Calculated properties

Calculations on a V(Sn)× center (site 2 of 4) in MgLa2Sn9 (P4/mmm, #123) (24-atom simulation cell, with respect to the elemental phases) with r2SCAN+SOC (remark: doubtful: it includes the strain energy of another functional's geometry) yield a formation energy of 0.78 eV. Calculations on a V(N)× center (site 1 of 2) in YHf2N3 (Immm, #71) (30-atom simulation cell, with respect to the elemental phases) with DFT (r2SCAN) (remark: doubtful) yield a formation energy of 3.84 eV. Calculations on a V(Li)× center (site 1 of 2) in Li2AgInCl6 (R3, #146) (30-atom simulation cell, with respect to the elemental phases) with r2SCAN+rVV10 yield a formation energy of 4.34 eV. Calculations on a V(Zn)× center (site 3 of 7) in MgZn7S5Se3 (P3m1, #156) (48-atom simulation cell, with respect to the elemental phases) with DFT-PBEsol yield a formation energy of 3.90 eV. With r2SCAN+SOC, we obtain for a V(Ag)× center (site 2 of 3) in Ba2Ag4Zn3Ga (P-4m2, #115) (30-atom simulation cell, with respect to the elemental phases) a formation energy of 0.57 eV. Calculations on a Hf(Ni)× center (site 3 of 3) in YHf2Ni9 (C2/m, #12) (36-atom simulation cell, with respect to the elemental phases) with DFT (r2SCAN) yield a formation energy of 0.96 eV. With DFT (r2SCAN), we obtain for a V(Al)× center in Mg3AlB8 (P6/mmm, #191) (48-atom simulation cell, with respect to the elemental phases) a formation energy of 2.17 eV. Calculations on a neutral In vacancy (next to 1 As and 3 P) in In3Ga3P2As4 (P3m1) (48-atom cell, from the pure elements) with DFT (r2SCAN) (remark: doubtful) yield a formation energy of 4.11 eV. With HSE06+D3(BJ), we obtain for an O(i)× center in In2Ga2S3Se (R3m, #160) (32-atom simulation cell, with respect to the elemental phases) (remark: doubtful: it includes the strain energy of another functional's geometry) a formation energy of 0.00 eV. With rev-vdW-DF2, we obtain for a neutral O interstitial in ScHfPd4Ga2 (P-6m2) (32-atom cell, from the pure elements) (remark: doubtful: it includes the strain energy of another functional's geometry) a formation energy of -2.96 eV. Calculations on a N(i)× center in MgZr3N (Cmcm, #63) (30-atom simulation cell, with respect to the elemental phases) with rev-vdW-DF2 (remark: doubtful: it includes the strain energy of another functional's geometry) yield a formation energy of -3.06 eV. Calculations on a Ge(i)× center in La6Ge2AsTe3 (P-1, #2) (36-atom simulation cell, with respect to the elemental phases) with r2SCAN+D3(BJ)-ATM (remark: doubtful: it includes the strain energy of another functional's geometry) yield a formation energy of 1.58 eV.